{"compound": "Cl-terminated Si(100)-(2×1), one Cl per dimer atom", "system": "removal of one surface atom as SiCl(g), in-plane supercell area: 1.18 nm2", "method": "rev-vdW-DF2//r²SCAN+rVV10", "remark": "not checked against measurements; an upper bound", "removal energy at the easiest site found, with any ligands taken from the surface [eV]": 5.74}